Calculations on splitting of Mo(CH3)Cl3* into co-products MoCl3* and CH3* on the (110) face of molybdenum with rev-vdW-DF2 (remark: this method puts whole depositions too far uphill; a bond is so stretched that an adsorbate may be little more than its pieces) yield an energy change of the surface reaction, each species adsorbed on its own of 0.21 eV. With detailed balance with unit sticking on optB88-vdW//rev-vdW-DF2, we obtain for CH3CH2I adsorbed on Pt(111) (remark: the same calculation in rev-vdW-DF2 missed its lab check on binding energies) a common logarithm of the desorption rate coefficient k_des in s⁻¹ at 200 °C of 4.1, a common logarithm of the desorption rate coefficient k_des in s⁻¹ at 300 °C of 6.2 and a common logarithm of the desorption rate coefficient k_des in s⁻¹ at 400 °C of 7.6. Calculations on H on O's site in α-Ga2O3 (R-3c) with r²SCAN with HSE06 band edges + a hydrogenic model with r²SCAN's band mass (remark: the host's gap may be too narrow; this method missed its lab check) yield an ε(+/0) − E_v of 4.62 eV and an E_c − ε(+/0) of 0.02 eV. As measured, Ga2O3 (β, C2/m) has a defect level below the conduction band of 20 meV (for H, donor). Calculations on (Sr, Zr)-codoped w-AlN with Sr on 4.17% and Zr on 4.17% of cation sites (stress-free, one quasi-random Al44Sr2Zr2N48 cell) with HSE06 (remark: not checked against measurements) yield an a of 3.164 Å and a cell parameter c of 5.019 Å. Calculations on the reaction OH* + aniline → NHPh* + H2O on hydroxylated (0001) surface of hexagonal La2O3 with 10.0 OH groups per nm² (1.20 nm² cell) with r²SCAN+rVV10 (remark: this method missed its lab check on barriers; includes a rearrangement of the surface; the slab has a lower form; the surface has many forms, and lower ones may exist) yield an activation barrier from the adsorbed state of 0.36 eV. With ωB97X-D3(BJ), we obtain for the pre-reaction complex of the gas-phase oxidative addition PtCl2(CO) + NH3 → PtH(NH2)Cl2(CO) (singlet) a r(N–H) of the scissile bond of 1.02 Å, a MBO(N–H) for the bond broken during the reaction of 0.96, a Pt-N internuclear distance for the bond formed in going from reactants to products of 2.08 Å, a MBO of the Pt–N bond that forms in the reaction of 0.54, a Pt-H internuclear distance for the bond formed in going from reactants to products of 2.60 Å and a MBO of the Pt–H bond that forms in the reaction of 0.00. With HISS, we obtain for missing O atom near the interface of an Al2O3 film on Si(001) (4.3 Å into the amorphous Al2O3 from interface 1, the upper (001) face of Si against Al2O3, at a site bonded to 3 Al) (remark: one site in one model; shallow levels aren't counted; includes a wider rearrangement of the stack; a lower structure may be missing) a defect charge stable across the Si bandgap of 2 e. With r²SCAN+rVV10, we obtain for the reaction Si-Si + HF → Si-F + H-Si of one molecule with one Si-Si bond in amorphous SiO_x (x = 1.5) in a supercell of composition Si44O66 (at one 2.42 Å bond picked for a low transition state, with the attacked Si bonded to 2 O and 2 Si, and the leaving Si to 2 O and 2 Si at angles of 101°, 105° and 125° to the bond, in the product) (remark: the glass is a bond-switching model) a Bader effective charge of the Si being attacked of 2.23 e, a Bader charge on the leaving Si atom of 2.36 e, a Bader charge of the fluorine from the molecule of -0.88 e and a Bader charge of the transferred hydrogen of -0.65 e. Calculations on Si–Ge bond cleavage in Si(GeH3)(OH)2-GeH3 (a cluster model of SiGe) by HF together with H3O⁺ in aqueous solution (3 further explicit waters, etchant at 1 mol/L, its parts already together, associative path) with PBE0-D3(BJ)/SMD//B3LYP-D4 (remark: this method missed its lab check; in ωB97M-V/SMD it lies below a neighboring minimum, so is no barrier from that side) yield a relative free energy of TS3 (2 H transfers, 25 °C, isolated reactants = 0) of 58.3 kJ mol⁻¹. With ωB97M-V//ωB97X-D3(BJ), we obtain for gaseous SiCl2I⁺ (cation of: dichloroiodosilyl radical) a GS spin multiplicity of 1. With r²SCAN+rVV10, we obtain for rock-salt GaN with 6.25% Ge substitution and 2.08% compensating cation vacancies (both per cation site) (stress-free, one quasi-random Ga44Ge3N48 cell) (remark: this method missed its lab check) a ΔE vs. wurtzite (B4) of 824.4 meV per formula unit. With PBEsol ΔSCF on r²SCAN+rVV10 geometries, we obtain for a surface Al atom (bonded to 5 O; 1.5 Å below the adsorbate-free surface's top heavy atom) beside intact adsorbed hexafluoroacetylacetone (enol) on bare alpha-Al2O3 (0001) (coverage 0.73 per nm²) (remark: its lab check passed, but had no case like this; at best metastable, as a reacted form is lower; a bond of the surface opens) an Al 2p3/2 chemical shift referenced to the substrate's own Al 2p3/2 line of 0.30 eV.